Simulation summary

Cd3Te2Se (space group Imm2), temperature: 300
functional: r²SCAN+rVV10
lattice thermal conductivity along c at 300 K by the Boltzmann equation in r2SCAN: 3.96 W/(m K)

AgAuO2 (space group C2/m), temperature: 300
functional: r²SCAN
lattice thermal conductivity along c at 300 K by the Boltzmann equation in r2SCAN: 6.11 W/(m K)

La2CaSe4 (space group Fd-3m), temperature: 300, grain: 50
functional: r²SCAN+rVV10
lattice thermal conductivity along c at 300 K by the Boltzmann equation in r2SCAN: 2.92 W/(m K)
share of the lattice thermal conductivity in r2SCAN with dispersion forces at 300 K that is left in grains of 50 nm: 55.1 %

SnZnN2 (space group P3m1), temperature: 300
functional: r²SCAN
lattice thermal conductivity along c at 300 K by the Boltzmann equation in r2SCAN: 8.18 W/(m K)

Mg3TeSe2 (space group Cmc21), temperature: 300
functional: r²SCAN
lattice thermal conductivity along c at 300 K by the Boltzmann equation in r2SCAN: 11.02 W/(m K)

ZnCu2SiTe2Se2 (space group C2), temperature: 300
functional: r²SCAN
lattice thermal conductivity along c at 300 K by the Boltzmann equation in r2SCAN: 4.02 W/(m K)

SnMg2GeN4 (space group Pc), temperature: 300
functional: r²SCAN
lattice thermal conductivity along c at 300 K by the Boltzmann equation in r2SCAN: 46.15 W/(m K)

InCdSbTe (space group Pca21), temperature: 300
functional: r²SCAN+rVV10
lattice thermal conductivity along c at 300 K by the Boltzmann equation in r2SCAN: 3.94 W/(m K)

Al2BeS4 (space group I-4), temperature: 300
functional: r²SCAN
lattice thermal conductivity along c at 300 K by the Boltzmann equation in r2SCAN: 27.27 W/(m K)

GaAg2BS4 (space group I-4)
functional: r²SCAN
lattice thermal conductivity along c at 300 K by the Boltzmann equation in r2SCAN: 0.75 W/(m K)

La2Zr2O7 (space group Fd-3m), temperature: 300
functional: r²SCAN
lattice thermal conductivity along c at 300 K by the Boltzmann equation in r2SCAN: 2.32 W/(m K)
experimental value: thermal conductivity 1.56 W/(m K) (pyrochlore)

Al2SrSiO3N2 (space group P212121)
functional: r²SCAN
lattice thermal conductivity along c at 300 K by the Boltzmann equation in r2SCAN: 2.21 W/(m K)

Mg3ZnS4 (space group Pmn21), temperature: 300
functional: r²SCAN+rVV10
lattice thermal conductivity along c at 300 K by the Boltzmann equation in r2SCAN: 14.16 W/(m K)

AlCd2AgS4 (space group I-42m)
functional: r²SCAN
lattice thermal conductivity along c at 300 K by the Boltzmann equation in r2SCAN: 2.10 W/(m K)

Zn2SiTe4 (space group I-4), temperature: 300
functional: r²SCAN
lattice thermal conductivity along c at 300 K by the Boltzmann equation in r2SCAN: 4.15 W/(m K)

NiBaO3 (space group P63cm), temperature: 300, grain: 20
functional: r²SCAN
lattice thermal conductivity along c at 300 K by the Boltzmann equation in r2SCAN: 39.34 W/(m K)